First-principles data

crystal, symmetry, system, method, result
C4Ga8S2SeTe, "Imm2, no. 44", -, PBEsol, atomic volume 14.2 Å^3/atom
TiIr2Ga, I4/mmm, -3% uniaxial strain along [001], HSE06, mean density of states in a window of roughly ±0.2 eV centred on EF 0.190 states/eV per atom; mean magnitude of the group velocity on the Fermi surface 8.726 10⁵ m/s; energy difference ΔE with respect to the unstrained lattice 12.19 meV/atom; uniaxial stress (tension positive) -9.096 GPa
LaO6OsRa2, "Fm-3m, no. 225", +2% biaxial strain in the (001) plane, PBEsol, atomic volume 16.5 Å^3/atom
HfTi3Ge4, Pmmm, -, r2SCAN, ρ_calc 7.599 g/cm^3; average nearest-neighbor distance ⟨dNN⟩ 2.630 Å; a-axis length 3.749 Å; b-axis lattice constant 4.781 Å; lattice parameter c 7.469 Å; mean bond length between the Ge site and its 12 nearest neighbours 2.906 Å
CLu3Tl, "Pm-3m, no. 221", -, PET-MAD-S 1.6 (machine-learned potential), lowest Γ-point phonon frequency excluding acoustic modes (imaginary reported as negative) 80.12 cm^-1
Rh2Ta, "C2/m, no. 12", -, r2SCAN, formation enthalpy -0.60 eV atom⁻¹
C2NiO6Pb, "R-3m, no. 166", at 2.5 GPa, vdW-DF2, largest local magnetic moment (spin contribution) 1.645 μB
C5FeTe5, "C2/c, no. 15", -, LDA, hole effective mass mh* harmonically averaged over directions 0.614 m_e
Co5Zr, "P6/mmm, no. 191", -, MACE-MPA-0 (machine-learned potential), formation enthalpy -0.12 eV atom⁻¹
F6MoPb, "P312, no. 149", -3% uniaxial strain along [0001], sX-LDA, largest local magnetic moment (spin contribution) 1.802 μB
AgNa2O2Rb, "I4/mmm, no. 139", -, r2SCANh, calculated smallest direct gap 3.415 eV
AuBr2ClK2Rb2, "P2/m, no. 10", "+3.6% biaxial strain in the (001) plane, other dimensions held", BEEF-vdW, energy difference ΔE with respect to the unstrained lattice 7.953 meV/atom; half-trace of the in-plane stress tensor (compression negative) 0.860 GPa